DFT results

Task: estimate the r²SCAN result for the (012) surface of Mn2FeCoP2 (Pmc21).
Answer: surface energy σ 1.82 J/m^2

Task: estimate the LDA result for trigonal BiSb2Te3 (P-3m1, #164).
Answer: bulk modulus B 46 GPa